[ωB97X-D3(BJ)] reactant complex of the gas-phase ligand exchange MoOF4 + Al(N(CH3)2)3 → MoO(N(CH3)2)F3 + Al(N(CH3)2)2F, S = 0: Al–F distance (bond formed in the reaction) = 3.51 Å, Al-F MBO (bond formed on reaction) = 0.00